Calculated properties

DFT (PBEsol) run on (1 1 0)-oriented HfCu₂ surface (No. 139), 9.2-Å-thick slab finished: surface energy = 1.70 J/m2
DFT-LDA run on W2Mo (Cmcm), (001) surface, 6.7 Å film (remark: doubtful: it includes the strain energy of another functional's geometry) finished: surface energy = 3.78 J/m2
PBEsol+SOC run on (101̄0)-oriented Sc₂Fe₃Al surface (No. 194), 4.3-Å-thick slab finished: surface energy = 1.98 J/m2
r2SCAN meta-GGA run on (0 0 1)-oriented PdAu₂Sn₂ surface (No. 15), 6.6-Å-thick slab finished: surface energy = 0.63 J/m2